Simulation summary

Measurements on LiNbO3 (R3c) find an electron affinity of 1.5 eV. DFT (PBE) predicts that a (112̄0)-oriented surface of ferroelectric LiNbO₃ (10.1 Å film) has a conduction band minimum below the vacuum level of 4.0 eV.
HSE03 predicts that a freestanding sheet of rhombohedral MoAsF (No. 160) (3 layers) (remark: doubtful) has a conduction band minimum below the vacuum level of 5.3 eV.
vdW-DF2 gives a sheet of SnPtS2Se2 (C2/m) (1 layer) a conduction band minimum below the vacuum level of 5.2 eV.
DFT (LDA) predicts that a freestanding sheet of monoclinic hafnium zirconium selenide (Hf₂ZrSe₆) (No. 12) (2 layers) has a conduction band minimum below the vacuum level of 5.5 eV.